Relaxed structures from a DFT study of interstitial Ag in Al2O3 (R-3c)

They can include metastable forms and reference structures, such as a clean host or a free molecule. Learned potentials proposed many of the starting structures, and made any amorphous part.

A periodic cell (AgAl76O114, charge +1), relaxed in r2SCAN:
191
Lattice="4.7594 10.9914 -4.332 7.1392 -9.6175 -4.332 -11.8986 -1.3739 -4.332" pbc="T T T"
O -0.74 -1.492 -11.915
O 1.616 0.095 -11.912
O -0.928 1.374 -11.915
Al -0.034 -0.015 -11.075
Al -0.002 -2.744 -10.59
Al 2.301 1.33 -10.578
Al -2.38 1.377 -10.588
O -1.661 -5.363 -9.779
O -1.47 -0.005 -9.754
O 3.317 0.008 -9.756
O -3.841 -4.117 -9.745
O 0.923 -4.115 -9.747
O -1.651 -2.853 -9.746
O 3.105 -2.864 -9.745
O -4.026 -1.266 -9.742
O 0.726 -1.261 -9.747
O 5.485 -1.3 -9.747
O -4.022 1.258 -9.745
O 0.688 1.255 -9.743
O -1.656 2.862 -9.748
O -3.833 4.123 -9.747
O 0.89 4.143 -9.747
O -1.662 5.39 -9.744
O 5.61 1.163 -9.605
O 2.962 2.804 -9.606
Al -4.759 -5.489 -8.903
Al -0.018 -5.46 -8.93
Al -2.377 -1.373 -8.906
Al 2.377 -1.377 -8.907
Al 7.144 -1.392 -8.898
Al -4.737 2.753 -8.909
Al -0.018 2.752 -8.898
Al -2.387 6.867 -8.903
Al 4.759 2.748 -8.574
Al -4.763 -8.243 -8.42
Al -2.385 -4.105 -8.429
Al 2.382 -4.12 -8.42
Al -4.744 -0.018 -8.418
Al -0.006 0.004 -8.424
Al 4.776 -0.036 -8.397
Al 9.517 -0.007 -8.424
Al -2.38 4.125 -8.422
Al 2.339 4.125 -8.397
Al -4.773 8.23 -8.429
O -0.948 -9.773 -7.722
O -0.851 -6.66 -7.721
O -3.094 -8.365 -7.571
O -5.489 -6.756 -7.58
O -3.328 -5.464 -7.584
O 1.441 -5.504 -7.571
O -5.499 -4.226 -7.573
O -0.727 -4.196 -7.58
O 4.032 -4.235 -7.58
O -3.109 -2.631 -7.579
O 1.653 -2.632 -7.583
O 6.409 -2.643 -7.581
O -5.681 -1.385 -7.582
O -0.923 -1.362 -7.583
O 3.836 -1.381 -7.581
O 8.6 -1.379 -7.582
O -3.105 -0.115 -7.58
O 1.654 -0.106 -7.592
O -5.475 1.487 -7.612
O -0.735 1.485 -7.582
O 8.783 1.486 -7.592
O -3.297 2.75 -7.585
O -5.48 4.016 -7.582
O -0.735 4.014 -7.581
O 8.796 4.013 -7.581
O -7.868 5.612 -7.58
O -3.111 5.594 -7.573
O 1.645 5.612 -7.581
O -5.687 6.867 -7.579
O -0.925 6.868 -7.58
O -3.123 8.093 -7.584
O 6.419 -0.133 -7.548
O 4.045 1.456 -7.505
O 1.434 2.75 -7.548
O 6.234 2.775 -7.504
O 3.997 4.012 -7.504
Al -7.14 1.374 -6.896
Al -7.137 -6.866 -6.737
Al -2.457 -6.824 -6.749
Al 2.457 -6.826 -6.749
Al 4.761 -2.752 -6.737
Al -4.756 -2.747 -6.74
Al 0.004 -2.712 -6.743
Al 9.518 -2.743 -6.744
Al -2.375 1.372 -6.745
Al 2.359 1.366 -6.722
Al 7.156 1.36 -6.722
Al -4.763 5.498 -6.74
Al -0.005 5.496 -6.737
Al 4.762 5.517 -6.722
Al -2.382 9.528 -6.749
Ag 0 -8.245 -6.498
Al -4.789 -5.474 -6.252
Al 4.793 -5.481 -6.252
Al -7.143 -1.396 -6.273
Al -2.376 -1.374 -6.258
Al 2.382 -1.376 -6.256
Al 7.139 -1.38 -6.251
Al -0.006 2.75 -6.251
Al -9.536 2.761 -6.273
Al -4.739 2.756 -6.273
Al -2.384 6.833 -6.252
Al 2.376 6.868 -6.256
Al 7.143 6.873 -6.251
Al 2.456 -9.664 -6.246
Al 0.001 -5.407 -6.246
Al 4.759 2.748 -6.099
O -6.378 0.11 -5.491
O -8.615 1.346 -5.491
O -6.426 2.666 -5.491
O 3.093 -8.123 -5.424
O 5.686 -6.87 -5.413
O -1.652 -5.625 -5.424
O 3.142 -5.591 -5.415
O 7.874 -5.608 -5.403
O -8.793 -4.016 -5.413
O -4.033 -4.006 -5.413
O 0.743 -3.972 -5.411
O 5.498 -4.004 -5.412
O -6.221 -2.742 -5.403
O -1.456 -2.747 -5.415
O 3.306 -2.746 -5.416
O -8.804 -1.504 -5.447
O -4.026 -1.49 -5.415
O 0.73 -1.473 -5.422
O 5.487 -1.491 -5.415
O -1.646 0.108 -5.415
O 3.099 0.106 -5.413
O -3.815 1.371 -5.447
O 0.916 1.371 -5.41
O 5.689 1.362 -5.383
O -1.645 2.636 -5.413
O 3.094 2.635 -5.383
O -4.035 4.228 -5.403
O 0.725 4.236 -5.415
O 5.494 4.246 -5.383
O -1.458 5.483 -5.412
O 3.301 5.506 -5.413
O 0.728 6.752 -5.416
O 5.488 6.764 -5.41
O 3.118 8.347 -5.422
O 0.948 9.586 -5.411
O 0.946 -6.715 -5.274
Al 4.762 -8.245 -4.575
Al -2.381 -4.119 -4.575
Al 2.392 -4.109 -4.566
Al -9.542 -0.033 -4.598
Al -4.72 -0.003 -4.598
Al -0.001 -0.003 -4.574
Al 4.752 -0.023 -4.577
Al -2.375 4.117 -4.571
Al 2.363 4.139 -4.577
Al 4.756 8.245 -4.574
Al -7.14 1.374 -4.421
Al 2.402 -6.837 -4.065
Al -4.759 -2.751 -4.088
Al 4.761 -2.75 -4.09
Al 0.006 -2.746 -4.092
Al -2.363 1.369 -4.097
Al 2.356 1.369 -4.086
Al -0.003 5.494 -4.09
Al 4.766 5.518 -4.086
O -5.342 1.319 -3.39
O -0.92 -4.128 -3.26
O -3.107 -2.864 -3.251
O 1.653 -2.854 -3.25
O -0.718 -1.268 -3.251
O 4.029 -1.268 -3.253
O 4.024 1.249 -3.28
O -3.069 2.866 -3.252
O 1.641 2.864 -3.25
O 3.829 4.133 -3.28
O 1.646 5.387 -3.253
O 1.664 -5.366 -3.216
O 3.843 -4.119 -3.249
O -5.488 -1.245 -3.239
O -3.271 -0.021 -3.248
O 1.452 -0.002 -3.248
O -0.725 1.259 -3.247
O -0.911 4.126 -3.241
Al -2.351 -1.396 -2.411
Al 2.375 -1.378 -2.413
Al -0.001 2.744 -2.408
Al -0.003 -0.004 -1.926
O 0.916 -1.377 -1.083
O -1.651 -0.114 -1.083
O 0.722 1.483 -1.083
